| Formula | Space group | Method | Incompressibility [GPa] |
|---|---|---|---|
| In2AlAs3 | P-3m1, no. 164 | GGA-PBEsol | 77 |
| CaCd2SSe2 | Imm2, no. 44 | r²SCAN | 48 |
| Ir4In3Sn3 | P2/m, no. 10 | PET-MAD-S 1.6 (machine-learned potential) | 133 |
| YPd2Sn2 | P4/nmm | PET-OMat-S (machine-learned potential) | 93 |
| Ag2PbTe3 | Cmc21, no. 36 | SevenNet-0 (machine-learned potential) | 31 |
| C32H26P2O4 | P-1, no. 2 | rVV10 | 15 |
| Hf4MoN4 | I4/m | r²SCAN | 257 |
| TaW3S7Te | P3m1, no. 156 | r²SCAN+D3(BJ) | 59 |